ordered Al0.25In0.75N (Cm, No. 8) was studied in GGA-PBEsol, where its average distance d_avg from In to the 4 nearest atoms equals 2.145 Å and its average distance d_avg from Al to the 4 nearest atoms equals 1.954 Å.